First-principles data

When Sn₃P₂S₃ (P-62m) is calculated with PBEsol, the D(E) averaged from about 0.2 eV below to about 0.2 eV above EF is 0.514 states/eV per atom. When a sheet of TiSnS4 (-2.4% biaxial strain in its plane) is calculated with WC, the D(E) averaged from about 0.2 eV below to about 0.2 eV above EF is 0.163 states/eV per atom, the total energy per atom referenced to zero strain is 13.40 meV/atom and the mean in-plane stress (σxx + σyy)/2 (negative in compression) is -2.328 N/m. When Hf₂TaC₃ (P-3m1) is calculated with PBEsol, the D(E) averaged from about 0.2 eV below to about 0.2 eV above EF is 0.231 states/eV per atom. When Pt₂Ir₂GeSi₃ (Pm) (in the unit cell of Pt₂Ni₂GeSi₃) is calculated with PBEsol, the D(E) averaged from about 0.2 eV below to about 0.2 eV above EF is 0.148 states/eV per atom.